Simulation summary

We ran HSE06 on cubic gadolinium scandium oxide Gd3ScO (space group Pm-3m) (pressure: 4.5 GPa) (remark: not the ground state) and found that its lowest q = 0 optical phonon frequency ν_opt (minus sign if imaginary) is 96.52 1/cm.